DFT (r2SCAN) run on amorphous ternary oxide containing indium and gallium in a mole ratio of 1 to 2, Ga atom (bonded to 5 O; to 4 O without the defect; 3.68 Å from the defect) at interstitial H (charge -1; as H on metal; nearest metals Ga at 1.8 Å, In at 2.1 Å, In at 2.4 Å, In at 3.3 Å and Ga at 3.5 Å) (remark: such values missed their lab check; a learned potential made the glass; usually not the lowest form at this charge; includes a lasting rearrangement of the glass) finished: ⁷¹Ga quadrupolar coupling constant C_Q = 22.5 MHz, asymmetry parameter of the nuclear quadrupole interaction = 0.23
r²SCAN+rVV10 run on Y/Ta co-doped orthorhombic Pbcn HfO2 with 6.25% Y and 6.25% Ta on the cation sites, lattice-matched to the polar phase's (001) plane under -2% biaxial strain, own minimum-energy orientation, cation disorder from a single Hf28Y2Ta2O64 SQS finished: Y effective coordination number = 5.8, mean bond length at Y sites = 2.216 Å, Hf effective coordination number = 5.8, mean bond length at Hf sites = 2.074 Å, Ta effective coordination number = 5.6, mean bond length at Ta sites = 1.982 Å
non-spin-polarized r²SCAN+rVV10//rev-vdW-DF2 run on reaction Al(Me-amd)Cl2* → AlCl2* + Me-amd* on Ni2Al3(10-11), Me-amd: N,N'-dimethylacetamidinate (remark: the same calculation in rev-vdW-DF2 missed its lab check; these minima needn't be the lowest) finished: intrinsic forward barrier from the minimum immediately before the transition state = 0.069 eV, reverse barrier from the local minimum just after the transition state = 0.013 eV
ωB97M-V//ωB97X-D3(BJ) (ωB97X-V for some structures) run on product adduct in the gas-phase ligand-exchange reaction of MoH2(O)Cl2 with AlH3 to give MoH3(O)Cl and AlH2Cl, multiplicity: singlet (remark: not checked against measurements) finished: H − H(separated reactants) at 298 K = -225.9 kJ/mol
HSEsol run on alpha-quartz SiO2 (P3221), magnesium–phosphorus defect pair (Mg_Si–P_Si), lowest-energy configuration for each charge state (remark: not checked against measurements) finished: V_rel (q = 0) = 7.0 Å^3
DFT (r2SCAN) run on amorphous ternary oxide containing gallium and zinc in a mole ratio of 1 to 2, Zn atom (bonded to 3 O; to 4 O without the defect; 1.96 Å from the defect) at an O vacancy with one H 2.4 Å away (charge -1; as H on metal; the missing O was bonded to 1 Ga and 3 Zn; the metals nearest to the vacant site are Zn at 1.6 Å, Ga at 1.8 Å, Zn at 2.0 Å, Zn at 2.5 Å and Zn at 3.5 Å) (remark: such values missed their lab check; a learned potential made the glass; metals trap two of the electrons, and in HSE06 such forms are almost never as stable as charge +1) finished: QCC C_Q for Zn-67 = 17.7 MHz, asymmetry parameter of the nuclear quadrupole interaction = 0.54
HSE06 on r²SCAN+rVV10 geometries run on unsupported 6-cation-layer Hf0.5Zr0.5O2 (001) slab cleaved from the tetragonal P42/nmc phase, indexing cell: 3.6 × 3.6 × 5.2 Å, cation order: alternating Hf/Zr planes, HF coverage: 2 per 26 Å² cell on each face (remark: not checked against measurements; the bare film is only metastable; it may have no barrier to the lower form; only metastable) finished: total-energy change on adsorption per HF added to the pristine slab (negative if stabilizing) = -1.416 eV
hybrid DFT (HSE06) run on hexagonal La2O3 (P-3m1), magnesium substituting for lanthanum (Mg_La) (remark: a further charge may be stable; not checked against measurements) finished: most positive stable charge = 2 e, q_min (lowest stable charge state) = -1 e
RPBE//r²SCAN+rVV10 run on O adsorbed on clean InP(110), coverage 0.7 nm⁻², removal of one surface atom as InO(g), 1.47 nm² supercell (remark: not checked against measurements; an upper bound; this coverage is unstable against its neighbours, or a lower structure was missed) finished: minimum removal energy over the sites sampled, any ligands coming from the surface = 4.57 eV
rev-vdW-DF2 run on bare Ru(0001), ordered monolayer of C6H6O (R-OH → RO* + ½ H2, R = phenyl), 4.54 molecules per nm², 2 per cell (remark: this kind of calculation missed its lab check) finished: monolayer thickness (top atom of the uncoated surface to top atom of the molecules, excluding H) = 4.9 Å
rev-vdW-DF2 run on individual Co adatom on the (2×1) reconstruction of Si(100) with all dimer atoms singly H-terminated (remark: the same calculation in r2SCAN+rVV10 missed its lab check on barriers; it lies within the top layers, so is no ordinary adatom; the saddle lies beneath the surface) finished: lowest-barrier direction's hop activation energy = 1.012 eV
r²SCAN on r²SCAN+rVV10 geometries run on hydroxylated anatase TiO2 (001) facet with 4.7 singly coordinated OH groups per nm², F atom (bonded to Mo, and to Ti of the surface; F-Mo 2.06 Å, F-surface Ti 2.07 Å) of intact adsorbed MoF6, adsorption density 0.78 nm⁻² (remark: the real surface's full reconstruction is left out; at best metastable, as a reacted form is lower) finished: Bader charge on F in the ground state = -0.68 e, Bader charge on F in the core-hole state, including the charge of the hole = -0.01 e, adsorbate Bader electron gain in the core-hole state (overstates charge transfer) = 0.21